Simulation summary

Compound	Space group	Case	Method	Calculated band-gap energy [eV]
ordered Sn₀.₅Ge₀.₅Se₂	P2/m, no. 10	sheet, layer count 2	r2SCAN+rVV10	0.32
MgTiAu4	-	(010) film, about 9 Å thick ({001} on the underlying tetragonal axes), with Ag for the outermost Au	DFT-PBEsol	0.00